FeNi2S4 (space group C2/m), on the lattice of FeV2S4 | DFT-PBEsol | bulk modulus 100 GPa
tetragonal Ag<sub>2</sub>CdPd<sub>4</sub>Zn (space group P4/mmm) | hybrid DFT (HSE06) | bulk modulus 124 GPa
hexagonal BiCs<sub>2</sub>Na (space group P6<sub>3</sub>/mmc) | DFT-PBEsol | bulk modulus 11 GPa
Pd2Sb (space group Cmc21) | DFT (r2SCAN) | bulk modulus 137 GPa
TiMnIrRu (space group P42/mmc) | PET-OMat-S (machine-learned potential) | bulk modulus 212 GPa
Fe3Al3Si (space group R-3m) | DFT-PBEsol | bulk modulus 178 GPa
orthorhombic In<sub>3</sub>Pt<sub>4</sub>Sn (space group Fmmm), lattice fixed to that of Pt<sub>4</sub>In<sub>3</sub>Ga | PET-OMAD-S (machine-learned potential) (remark: doubtful: this method may have relaxed the cell to another structure than the given one) | bulk modulus 189 GPa
tetragonal In<sub>2</sub>Ta<sub>3</sub>Zr<sub>3</sub> (space group I4mm), lattice fixed to that of Ta<sub>3</sub>Nb<sub>3</sub>In<sub>2</sub> | DFT (r2SCAN) | bulk modulus 180 GPa
triclinic C<sub>13</sub>H<sub>17</sub>F<sub>2</sub>N<sub>5</sub>O<sub>2</sub>Pt (space group P-1) | SevenNet-0+D3(BJ) (machine-learned potential) (remark: doubtful: it relaxed to a cell whose proportions differ from the given one's by over 8%) | bulk modulus 13 GPa
orthorhombic Al<sub>4</sub>CuMn<sub>3</sub> (space group Pmmm) | SevenNet-l3i5 (machine-learned potential) | bulk modulus 142 GPa
monoclinic Ce<sub>2</sub>GeRh (space group P2<sub>1</sub>/m) | MACE-MPA-0 (machine-learned potential) | bulk modulus 69 GPa
hexagonal AsBiLi<sub>6</sub> (space group P-6m2) | WC | bulk modulus 29 GPa
A15 Zr3Sn (space group Pm-3n) | PET-OMat-S (machine-learned potential) | bulk modulus 95 GPa
CaAl2Bi2 (space group P63/mmc), on the lattice of CaIn2Bi2 | MACE-MPA-0 (machine-learned potential) | bulk modulus 20 GPa
monoclinic N<sub>2</sub>PbSiZr<sub>4</sub> (space group P2/m), lattice fixed to that of Ti<sub>4</sub>PbSiN<sub>2</sub> | PET-OMAD-S (machine-learned potential) | bulk modulus 314 GPa
Li2InGaSSe3 (space group P1) | PET-OMat-S (machine-learned potential) | bulk modulus 35 GPa